DFT results

We ran r2SCAN on YCu3Zn [I4mm] and found that its interband ε2 (3 eV) is 7.3 and its interband ε2 (5 eV) is 5.8.
When Rb2PdPoO6 [P-3m1] is calculated with HSE06, the theoretical least direct gap is 3.18 eV, the theoretical band gap with spin-orbit coupling is 3.22 eV and the theoretical least direct gap with spin-orbit coupling is 3.22 eV.